{"formula": "Sc10Sb3As5Se2", "sg": "Pm", "xc": "BEEF-vdW", "remark": "doubtful: it includes the strain energy of another functional's geometry", "ΔH_mix relative to Sc5Sb4Se (I4/m) and Sc5As4Se (I4/m) [meV/atom]": 24.09}